Calculated properties

At the r2SCAN+rVV10//rev-vdW-DF2 level, the reaction Co(acac)2(g) + 16 H2O(g) → Co(s) + 10 CO2(g) + 23 H2(g) (acac: acetylacetonate) (remark: this method missed its lab check, putting depositions too far uphill) shows an electronic reaction energy of 10.87 eV, a reaction free energy with each gas at 1 bar (200 °C) of -1.79 eV, a reaction free energy with each gas at 1 bar (300 °C) of -3.56 eV and a reaction free energy with each gas at 1 bar (400 °C) of -5.39 eV.
At the optB88-vdW//rev-vdW-DF2 level, the reaction WCl5(g) + 5/2 H2(g) → W(s) + 5 HCl(g) (remark: this method missed its lab check, putting depositions too far uphill) shows an electronic reaction energy of 1.07 eV, a reaction free energy with each gas at 1 bar (200 °C) of 0.07 eV, a reaction free energy with each gas at 1 bar (300 °C) of -0.14 eV and a reaction free energy with each gas at 1 bar (400 °C) of -0.35 eV.
At the r2SCAN+rVV10//rev-vdW-DF2 level, the reaction Mo(CH2CHCH2)Cp(CO)2(g) + 7 O2(g) → Mo(s) + 6 CO2(g) + 4 CO(g) + 5 H2(g) (remark: this method missed its lab check, putting depositions too far uphill) shows an electronic reaction energy of -22.65 eV, a reaction free energy with each gas at 1 bar (200 °C) of -27.86 eV, a reaction free energy with each gas at 1 bar (300 °C) of -28.76 eV and a reaction free energy with each gas at 1 bar (400 °C) of -29.67 eV.
According to RPBE//rev-vdW-DF2, the reaction TiCl4(g) + 12 SiH2I2(g) → TiSi2(s) + 6 SiI4(g) + 4 SiH3Cl(g) + 6 H2(g) (remark: this method missed its lab check, putting depositions too far uphill) has an electronic reaction energy of 1.15 eV, a reaction free energy with each gas at 1 bar (200 °C) of 0.46 eV, a reaction free energy with each gas at 1 bar (300 °C) of 0.35 eV and a reaction free energy with each gas at 1 bar (400 °C) of 0.22 eV.